When IrSi (MnP-type) (101) plane, Ir-terminated, no roughness or adsorbates (termination whose next layer down is (Si) at a depth of 0.21 Å, minimal surface unit cell) is calculated with DFT-r2SCAN (remark: not checked against measurements), the fraction of electrons undergoing interband reflection is 0.20.
We ran DFT-r2SCAN on flat, adsorbate-free fcc Rh(210) surface ((1×1) slab) (remark: not checked against measurements) and found that its fraction of electrons undergoing interband reflection is 0.43.